According to DFT (r2SCAN), Na7Lu8AuS16 (space group C2) has a formation energy with respect to competing phases of 22 meV/atom.
At the DFT (r2SCAN) level, RbTaWO6 (space group Ima2) shows a formation energy with respect to competing phases of -30 meV/atom.
According to DFT (r2SCAN), K₂Cu₉S₆ (potassium copper sulfide) (space group Amm2) has a formation energy with respect to competing phases of 38 meV/atom and an electronic DOS g(EF) of 0.18 per eV per atom.
At the r²SCAN+rVV10 level, Zn2GaSe3Br (space group P1) shows a formation energy with respect to competing phases of 18 meV/atom.
According to DFT (r2SCAN), Mg10Pd9Au2 (space group I4/mmm) has a formation energy with respect to competing phases of 11 meV/atom and an electronic DOS g(EF) of 0.29 per eV per atom.
According to DFT (r2SCAN), ordered LiBa₀.₅Ca₀.₅H₃ (space group P4/mmm) has a formation energy with respect to competing phases of 34 meV/atom.
According to r²SCAN+rVV10, TlSnF₇ (thallium tin fluoride) (space group P2₁) has a formation energy with respect to competing phases of 10 meV/atom.
At the DFT (r2SCAN) level, Rb₂CaH₄ (rubidium calcium hydride) (space group I4/mmm) shows a formation energy with respect to competing phases of 4 meV/atom.